DFT results

| Formula | Space group | Method | Remark | Result |
|---|---|---|---|---|
| intermetallic Y5Fe2Bi | I4/mcm | r2SCAN | - | average net Bader charge per Y atom 1.27 e; average net Bader charge per Fe atom -2.08 e; average net Bader charge per Bi atom -2.17 e |
| Ni2FeO4 (nickel iron oxide) | Fd-3m | r²SCAN+U | metallic, and in good metals electrons carry most of the heat | carrier thermal conductivity LσT at 300 K calculated with PBEsol 2.3 W/mK; K/μ 3.46; compressional wave velocity 6.92 km s⁻¹; transverse acoustic velocity 3.16 km s⁻¹; average sound velocity 3.56 km s⁻¹; Debye temperature TD 492 K; minimum lattice thermal conductivity κ_min 1.6 W/mK |
| Li2CaCeF8 (lithium calcium cerium fluoride) | I-4 | r2SCAN | - | bulk modulus K 74 GPa |
| PdAu6Zn | I4/mmm | r2SCAN | - | enthalpy of formation -0.13 eV per atom |
| intermetallic PdCuAuAl | F-43m | r2SCAN | metallic, and in good metals electrons carry most of the heat | K/μ 5.58; compressional wave velocity 4.24 km s⁻¹; transverse acoustic velocity 1.61 km s⁻¹; average sound velocity 1.83 km s⁻¹; Debye temperature TD 225 K; minimum lattice thermal conductivity κ_min 0.71 W/mK |
| SrYCoO4 (strontium yttrium cobalt oxide) | Cmcm | HSE06 | - | theoretical energy band gap 2.75 eV |
| NaZnFe2(PO4)3 | P212121 | r²SCAN+U | - | electron effective mass along a 25 mₑ |
| Y4PdO7 (yttrium palladium oxide) | P-1 | r2SCAN | - | average Bader volume of Y 12.4 Å3; average Bader volume of Pd 16.4 Å3; average Bader volume of O 13.5 Å3 |